When the etch step (*O)3Si(CH3) + H2O(g) → (*O)3Si(OH) + CH4(g) (H2O replacing CH3) on amorphous SiO2 with 4.1 Si-CH3 per nm² (at the Si that starts bonded to O at 1.62, O at 1.64, O at 1.67 and C at 1.85 Å, whose 1.85 Å bond breaks, 1.45 nm² cell) is calculated with r2SCAN+rVV10 (remark: may include the release of crowding strain; one patch of a glass that a learned potential made; one site of one small amorphous model), the newly formed Si–O bond distance in the product state is 1.63 angstrom.